Simulation summary

We ran HSE06 hybrid DFT on MgZnSbN3 [Cm] ((1,1) superlattice) and found that its mean nearest-neighbour (NN) distance of zinc for a coordination number of 4 is 2.076 Å and its mean nearest-neighbour (NN) distance of magnesium for a coordination number of 4 is 2.084 Å.

We ran HSE06 hybrid DFT on CaZnP [C2/m] and found that its mean nearest-neighbour (NN) distance of zinc for a coordination number of 4 is 2.553 Å.